We ran PBEsol on hexagonal lanthanum thorium iridium boride (LaThIr6B4) [P6/mmm, hexagonal] (remark: doubtful) and found that its excess enthalpy over a mechanical mixture of P6/mmm ThIr3B2 and P6/mmm LaIr3B2 is -2.621 meV per atom.